Crystal  System  Theory  In-N Wiberg bond order (bond to the leaving group)  Intrinsic atomic orbital partial charge on the central indium atom [e]  IAO charge on the leaving N [e]  Wiberg bond order (WBO) of the forming indium–bromine bond
third transition structure for aqueous oxidation of the In-N bond in InCl₂(H₂O)-NH₂ (InN cluster) by Br₂  3 further explicit waters, etchant at 1 mol/L, multistep oxidation; at this point: In-Br forms  ωB97M-V/SMD//B3LYP-D4  0.31  1.27  -0.70  0.12